Calculated properties

N diffusion along the Σ7 (21-30)[0001] symmetric tilt grain boundary in hcp Ru | RPBE (remark: the same calculation in r2SCAN missed its lab check) | E_seg relative to the most stable bulk Ru site (negative = bound): -1.58 eV